First-principles data

When ZrCl4(ads) on the clean (001) surface of tetragonal W2N isotypic with β-Mo2N (molecular adsorbate, areal density 0.68 nm⁻²) is calculated with r2SCAN+rVV10 (remark: the surface is metastable, as it has a lower form), the d_min(Zr_ads-W_surf) is 2.93 angstrom, the d_min(Cl_ads-W_surf) is 2.50 angstrom and the largest change in Zr-Cl bond length on adsorption is 0.208 angstrom.